Computed values

## enargite-type Cu₃SbS₄, substitutional indium on the copper site (In(Cu)) (site 2 of 2), 1 out of 12
DFT (LDA) results
remark: doubtful: the average over energy may be far from the value at the Fermi level itself, and can even change the other way
N(E) within ~0.4 eV of EF: 0.312 states/eV per atom

## tetragonal Au1 Pt1 W1 (#129)
DFT (r2SCAN) results
N(E) within ~0.4 eV of EF: 0.411 states/eV per atom

## La2Ag4ZnAl3 (C222)
DFT (r2SCAN) results
N(E) within ~0.4 eV of EF: 0.631 states/eV per atom

## trigonal Co1 Ga3 Ge2 Sc3 (#157), substitutional copper on the germanium site (Cu(Ge)), 1 out of 6
DFT (r2SCAN) results
N(E) within ~0.4 eV of EF: 0.309 states/eV per atom

## rhombohedral Ir1 La1 Ni2 (#160)
DFT-PBEsol results
N(E) within ~0.4 eV of EF: 0.855 states/eV per atom

## Ba2Pd6BAs (C2/m), neutral Pd vacancy, 30-atom cell
DFT (LDA) results
N(E) within ~0.4 eV of EF: 0.493 states/eV per atom

## tetragonal Pt5 Si2 Y2 (#123), neutral silicon-site vacancy (V(Si)), 36 atoms/cell
r2SCAN-L results
N(E) within ~0.4 eV of EF: 0.384 states/eV per atom

## tetragonal Cr1 Mo8 (#139)
DFT (r2SCAN) results
N(E) within ~0.4 eV of EF: 0.630 states/eV per atom

## Ca2Pt3CuAl4 (C222), Ga substituting for Al (site 1 of 3), 1 in 12
hybrid DFT (HSE06) results
N(E) within ~0.4 eV of EF: 0.371 states/eV per atom

## tetragonal B2 La1 N1 Rh2 (#139), neutral boron-on-rhodium antisite defect (B(Rh)), 30 atoms/cell
r2SCAN+SOC results
N(E) within ~0.4 eV of EF: 0.238 states/eV per atom

## tetragonal ditantalum silicide (#140), substitutional bismuth on the silicon site (Bi(Si)), 1 out of 8
DFT (LDA) results
N(E) within ~0.4 eV of EF: 0.634 states/eV per atom

## LaPdZn (Pnma), Li substituting for Zn, 1 in 8
DFT-PBEsol results
N(E) within ~0.4 eV of EF: 0.660 states/eV per atom

## triclinic Mo2 S1 Se7 Ti1 W1 (#1), far configuration
HSE06+D3(BJ) results
N(E) within ~0.4 eV of EF: 0.223 states/eV per atom

## monoclinic Ni3 Pt4 Si8 Ti1 (#6), neutral titanium-on-nickel antisite defect (Ti(Ni)) (site 2 of 3), 32 atoms/cell
AM05 results
N(E) within ~0.4 eV of EF: 0.443 states/eV per atom

## hexagonal Al3 Ba5 Ga2 Sn1 (#187), substitutional cadmium on the gallium site (Cd(Ga)), 1 out of 6
DFT (r2SCAN) results
N(E) within ~0.4 eV of EF: 0.371 states/eV per atom

## Y2TaPt9 (P4/mmm), Gd substituting for Y, 1 in 4
DFT (r2SCAN) results
N(E) within ~0.4 eV of EF: 0.355 states/eV per atom
degree of spin polarisation around EF: -0.23 %
total spin magnetic moment of the cell: 6.996 μ_B
highest spin moment of any atom: 7.029 μ_B